Zr3TiN5 (space group Cmc21, No. 36); r2SCAN; volume 12 Å^3/atom
Cs2SrCdI6 (space group R3, No. 146); r²SCAN+rVV10; volume 49 Å^3/atom